AlIn3O6 [R3], +1.6% biaxial strain in the (0001) plane, other dimensions held by r²SCAN+rVV10 => calculated lowest direct band-gap energy E<sub>dir</sub> 2.044 eV
ordered Cd<sub>0.25</sub>Zn<sub>0.75</sub>O [#156] by DFT (PBEsol) => V/N 12.9 Å³ per atom